Formula & Case & Theory & Remark & Ru 3d5/2 binding energy shift relative to the substrate peak [eV] \\
\hline
pristine RuAl(110) & surface Ru atom (bonded to 6 Al and 4 Ru, and to O of the adsorbate; 0.1 Å above the adsorbate-free surface's top heavy atom) beside intact adsorbed N2O, surface coverage 1.00 nm⁻² & PBEsol ΔSCF on r²SCAN+rVV10 geometries & its lab check passed, but had no case like this; at best metastable, as a reacted form is lower & 0.35 \\